With r2SCAN+rVV10, we obtain for grumiplucite (Bi₂HgS₄) (space group C2/m, no. 12) a net magnetization of 0.00 μB/atom.
With HSE06+D3, we obtain for Ag₂HgSnTe₄ (space group I4̄2m, no. 121) an E_f of -0.14 eV atom⁻¹.
With r2SCAN+rVV10, we obtain for neutral V_{Zn} in Th₂AgZnSi₂ (space group P6̄m2, no. 187) (Zn-rich) a formation energy of 1.46 eV.
Calculations on Mg₂SnGeP₄ (space group I4̄, no. 82) with the Wannier-Mott model (on r2SCAN's masses and permittivity) (remark: by the Wannier-Mott model) yield a calculated excitonic binding energy entering the optical bandgap of 0.04 eV.
With r2SCAN0, we obtain for Rb16Hg7MnF32 (space group P4/mmm) (remark: the magnetic order is undecided) a max. atomic moment of 4.27 μB and a saturation magnetisation μ_0M_s of 0.05 T.
Calculations on the YCuSi₂(001) surface (space group Cmcm, no. 63) with r2SCAN yield a work function φ of 3.97 eV.
As measured, Ag2GeO3 (phase not stated) has a band gap of 1.8 eV. With HSE06, we obtain for Ag₂GeO₃ (silver metagermanate) (space group P2₁2₁2₁, no. 19) a calculated band gap of 1.31 eV.
With r2SCANh, we obtain for Be7Cd8SnSi16As32 (space group I-4) a net magnetization of 0.00 μB/atom.
With HSE06, we obtain for La₂BeGa₂O₇ (space group P4̄2₁m, no. 113) a calculated smallest direct gap of 5.53 eV, a calculated energy gap including spin-orbit interaction of 5.50 eV, a mass density of 5.63 g cm⁻³ and an E_compound − E_competing phases of 35 meV/atom.
With r2SCAN+U+rVV10, we obtain for CrVO₃ (space group R3c, no. 161) (remark: the magnetic order is undecided) a max. atomic moment of 2.37 μB, a saturation magnetisation μ_0M_s of 0.00 T and a lowest energy among non-FM spin configurations, referenced to FM of -31 meV per magnetic atom.
With r2SCAN, we obtain for the (001) surface of Re2FeSi (space group Imm2) (remark: on the ReFe side of (001), next to Fe and Re) a r2SCAN energy of NH₃ fragments coadsorbed on neighboring sites of -1.53 eV.
With r2SCAN, we obtain for In₂WO₆ (space group P321, no. 150) a V/N of 12.3 Å³/atom.
With r2SCAN+rVV10, we obtain for neutral V_{Zn} in Cd₂Zn₂TeSe₃ (space group C2, no. 5) (Zn-rich) a formation energy of 3.27 eV.
With HSE06, we obtain for RbK₂OCl (space group P4/mbm, no. 127) a calculated band gap of 2.26 eV.
Calculations on the CaBiO₃(112̄0) surface (space group R3, no. 146) with band alignment in G0W0 (on r2SCAN's bands) yield an IP (G0W0) of 6.74 eV and an electron affinity χ of the lowest-energy surface from G_0W_0 of 3.48 eV.
With r2SCAN, we obtain for a dilute Mn solute in Co25Ni4 (space group I-43m) a solution enthalpy ΔH_sol of manganese of -1.01 eV, an enthalpy of dissolution per Mn atom at saturation of -0.45 eV and a ΔV per Mn atom of 2.7 Å³.
With r2SCAN, we obtain for the (116) surface of Ni3Pt4Al (space group I4/mmm) a surface energy σ of 1.95 J m⁻².
With r2SCAN, we obtain for the (01-12) surface of ZnSn(BO3)2 (space group R-3) a surface energy σ of 1.01 J m⁻².
With r2SCAN+rVV10, we obtain for neutral V_{Mg} in Mg₃In₂Se₆ (space group R3̄m, no. 166) a net magnetic moment of the vacancy supercell relative to the pristine supercell of 0.00 μB.
Calculations on Sr₂Ag₂NiO₂Se₂ (space group I4/mmm, no. 139) with HSE06 yield a calculated band gap of 1.76 eV.
Calculations on Fᵢ in Mg₂AsN₃ (space group Cmc2₁, no. 36) with the study of a defect in DD-RSH-CAM (with r2SCAN's lattice and size correction) yield a donor ionisation energy E_C − E_D calculated with DD-RSH-CAM of 3.78 eV, an acceptor charge transition level (CTL) of the defect above E_V in DD-RSH-CAM of 1.90 eV and a distance of the deepest charge transition level from the closer band edge, calculated with DD-RSH-CAM of 1.90 eV.
Calculations on the MgGaAlSe₄(100) surface (space group I4̄, no. 82) with r2SCAN yield a surface energy σ of 0.54 J m⁻².
Calculations on BaO3 (space group Aea2) with r2SCAN yield a calculated band gap of 2.99 eV.
With r2SCAN+rVV10, we obtain for the BiAlTeO₆(112̄2) surface (space group P312, no. 149) a semilocal IP of 6.71 eV and an electron affinity at the semilocal level of 3.62 eV.